Task: estimate the LAK ΔSCF on r2SCAN geometries result for an O atom (of a hydroxyl; neighbours In at 2.12 Å (which has 4 O), In at 2.41 Å (6 O), In at 2.58 Å (5 O); H at 1.006 Å; 1.01 Å from the defect) at an O vacancy holding two H (charge +2; as one H on metal and a hydroxyl; the missing O was bonded to 2 Ga and 1 Zn; nearest metals Ga at 1.9 Å, Ga at 1.9 Å, Zn at 2.6 Å, In at 3.6 Å and Ga at 3.8 Å) in a-InGaZnO4 at a low density of 5.24 g/cm³ (remark: a learned potential made the glass; without the cell's charged background, about 0.2 eV higher per unit of positive charge).
Answer: ΔBE(O 1s) relative to the O mean in the defect-free film 1.11 eV

Q: What does RPBE ΔSCF on r2SCAN+rVV10 geometries give for an O atom (bonded to 2 Si of the surface) of reacted N2O (split into N2 (on Ni) and O (on Si)) on bare NiSi(010), in the setting Pnma, whose b is the shortest axis (coverage 0.89 per nm²) (remark: not checked against measurements; the thin slab distorts; the surface is metastable, as it has a lower form; other products may be lower)?
A: The chemical shift of the oxygen 1s binding energy relative to oxygen bonded to nitrogen in N2O vapour, corrected by adding the work function of the adsorbate-free surface is -6.68 eV.

Q: What does RPBE ΔSCF on r2SCAN+rVV10 geometries give for an O atom (bonded to C, and to Si of the surface; accepting an H bond from O) of intact adsorbed hexafluoroacetylacetone (enol) on clean Si-Co-Si trilayer-terminated CoSi2(111) (surface concentration Γ = 0.91 nm⁻²) (remark: not checked against measurements)?
A: The core-level O 1s binding-energy shift (relative to O bonded to C in gaseous Hhfac, after adding the adsorbate-free surface's work function) is -2.22 eV.

Task: estimate the PBEsol ΔSCF on r2SCAN+rVV10 geometries result for an O atom (in C3H6O2; bonded to H and C) of reacted EtCOOH (turned into C4H9O2 (with CH3 from the slab, on Si)) on α-cristobalite SiO2(101) slab terminated by 2.4 Me3SiO and 2.4 OH groups per nm² of surface (surface concentration Γ = 0.61 nm⁻²) (remark: not checked against measurements; one of several forms of this termination; other products may be lower).
Answer: core-level O 1s binding-energy shift (relative to O bonded to H and C in gaseous EtCOOH) -2.39 eV

Task: estimate the HSE06 ΔSCF on r2SCAN geometries result for an O atom (neighbours Ga at 1.79 Å (which has 4 O), Ga at 1.89 Å (3 O), Ga at 2.00 Å (5 O); 2.77 Å from the defect) at an O vacancy holding one H (charge +1; as H on metal; the missing O was bonded to 2 In and 2 Ga; nearest metals In at 2.2 Å, Ga at 2.4 Å, Ga at 2.4 Å, In at 2.8 Å and Ga at 3.4 Å) in amorphous In-Ga oxide (In:Ga = 1:1) (remark: not checked against measurements; a learned potential made the glass; without the cell's charged background, about 0.2 eV higher per unit of positive charge).
Answer: ΔBE(O 1s) relative to the O mean in the defect-free film 0.49 eV

Task: estimate the LAK ΔSCF on r2SCAN geometries result for an O atom (bonded to 1 Al at 1.77 Å and 2 Hf at 2.12 to 2.16 Å; bonded to the added Al; 2.1 Å into the amorphous HfO2 from the electrode's outer plane) at Al on Ti's site (0.9 Å outside the electrode's outer plane) in a stack of metal-insulator-metal stack (amorphous HfO2, TiN(001) electrodes, O excess of 5.2 atoms/nm²) (remark: atoms' shifts narrowly missed their lab check; one small model of the interface; the stack has a lower, rebuilt form; includes a wider rearrangement of the stack; atoms move off their sites; the shift's zero is unsure by a few tenths of an eV).
Answer: O 1s core-level shift relative to the mean binding energy 3 to 5.5 Å from the metal in defect-free amorphous HfO2 0.08 eV

Q: What does HSE06 ΔSCF on r2SCAN geometries give for an O atom (neighbours Zn at 1.94 Å (which has 4 O), Zn at 1.97 Å (4 O), Zn at 1.99 Å (4 O), In at 2.25 Å (6 O)) in a-In–Ga–Zn–O with cation ratio In:Ga:Zn = 1:1:2 (quenched sample no. 3, free of defects) (remark: not checked against measurements; a learned potential made the glass)?
A: The ΔBE(O 1s) relative to the O mean in the defect-free film is -0.02 eV.

Task: estimate the HSE06 ΔSCF result for an O atom (bonded to 2 Si at 1.60 to 1.68 Å with an angle of 153°; 2.5 Å from the defect's centre; 0.3 Å into the amorphous SiO2 from the interface) at a regular Si-Si bond with added H (charge -1; 1.2 Å into the Si from the interface) in a stack of nitrogen-containing SiO2 on the (001) surface of silicon (remark: atoms' shifts narrowly missed their lab check; one small model of the interface; atoms move off their sites).
Answer: ΔBE(O 1s) vs. the interior mean of defect-free amorphous SiO2 -1.53 eV